First-principles data

| formula | symmetry | theory | remark | excess enthalpy over a mechanical mixture of P3m1 Ga3SbAs2 and P3m1 Al3SbAs2 [meV atom⁻¹] |
|---|---|---|---|---|
| trigonal Ga2AlSbAs2 | P3m1 | PET-OMAD-S (machine-learned potential) | doubtful: the cell and its end members may not have kept one structure | -5.891 |
| Al5GaSb2As4 | P3m1 | PET-OMAD-S (machine-learned potential) | doubtful: the cell and its end members may not have kept one structure | 8.512 |
| trigonal Ga3Al3Sb2As4 | P3m1 | PBEsol | doubtful: the cell and its end members may not have kept one structure | 2.980 |